formula & symmetry & functional & ΔE$_{f}$ [eV per atom] \\
\hline
hexagonal HfMoN$_{2}$ & P$\bar{6}$ & PET-OMat-S (machine-learned potential) & -1.0 \\